First-principles data

[DFT-r2SCAN] amorphous Ga2O3 with one O atom replaced by N, at an O position whose bonds to Ga were 1.86, 1.94, 2.05 and 2.08 Å long before the defect was created (remark: a learned potential made the glass; not checked against measurements, and a related check on crystals missed; a single hole may be bound too weakly; one site in one model): (+/0) level's depth below the conduction band minimum = 1.04 eV, (0/-) level's depth below the conduction band minimum = 1.24 eV, (+/0) level relative to the valence band maximum = 1.42 eV, (0/-) level relative to the valence band maximum = 1.22 eV
[r2SCAN-D4/SMD//B3LYP-D4] Si-Cl cleavage by H2O(l) in SiCl3-Cl, neat H₂O, associative path, 3 added explicit H₂O (remark: this method missed its lab check; the change with temperature is unreliable): common logarithm of the transition-state theory (TST) rate per bond per second in pure water at 80 °C = 4.4, common logarithm of the transition-state theory (TST) rate per bond per second in pure water at 160 °C = 4.6
[transition-state theory on rev-vdW-DF2//r2SCAN+rVV10] clean (110) facet of W, reaction Ru(tmm)(CO)3 → C7H5O3Ru* + H* (by C-H scission; Ru(tmm)(CO)3 = tricarbonyl(trimethylenemethane)ruthenium), cell footprint 1.13 nm², gas pressure set to 10 Pa (remark: this method missed its lab check on sticking probabilities; the adsorbed molecule has a nearly broken bond): Arrhenius activation energy at 250 °C, relative to the adsorbed state = 0.24 eV, log10 of the rate constant from the adsorbed state in s⁻¹ at 250 °C = 11.2
[RPBE//r2SCAN+rVV10] NiAl(110) + 17.3 O/nm² (adsorbed on the bare surface), removal of one surface atom as NiO(g), lateral cell area of 0.92 nm² (remark: not checked against measurements; a rebuilt layer, which a real surface needn't reach; an upper bound; r2SCAN+rVV10's magnetism here may be an artefact): lowest removal energy found among the sites, with any ligands supplied by the surface = 5.65 eV
[scalar-relativistic ωB97M-V] isolated neutral Rh–Ba atom pair, lowest electronic state found, head-on collision, vs. center-of-mass energy (remark: not checked against measurements): minimum interatomic separation R_min in a collision at 1 eV = 1.816 Å, minimum interatomic separation R_min in a collision at 3 eV = 1.750 Å, minimum interatomic separation R_min in a collision at 10 eV = 1.620 Å, minimum interatomic separation R_min in a collision at 30 eV = 1.440 Å, minimum interatomic separation R_min in a collision at 100 eV = 1.203 Å, minimum interatomic separation R_min in a collision at 300 eV = 0.976 Å
[ωB97M-V/C-PCM//B3LYP-D4] aqueous cleavage of the Si-H bond of Si(SiH3)(PH2)(OH)-H (a cluster model of silicon with phosphorus) by water, neat H₂O, associative path, 3 added explicit H₂O (remark: this method missed its lab check; in ωB97M-V/SMD it lies below a neighboring minimum, so is no barrier from that side): ΔG(separated reactants → TS1) for Si-O formation with 2 H transfers at 25 °C = 87.7 kJ mol⁻¹
[HSE06 on r2SCAN+rVV10 geometries] t-phase (P42/nmc) ZrO2 with 12.5% Ge substitution on the cation sublattice in a clustered, adjacent-site configuration, unstrained Zr28Ge4O64 supercell (remark: not checked against measurements): highest occupied level relative to that of the polar Pca2_1 phase, aligned at the anions = -0.14 eV, anion-aligned conduction band edge, with the polar Pca21 phase's conduction band edge as zero = -0.13 eV
[r2SCAN on PBEsol geometries] Mo3Al (space group Pm-3n), randomly placed Al vacancies, 12.0 per 100 lattice sites, or 48% of the Al sites: density of states at the Fermi level = 0.77 states/(eV atom)